Calculated properties

Within r2SCAN+rVV10, Ag₂O₃(110) [Fdd2] with a BaF₂(111) [Fm-3m] overlayer is found to have a W_sep of 0.509 J m-2, a minimum atom–atom distance between film and substrate of 2.32 Å and an interface dipole of -0.480 eV.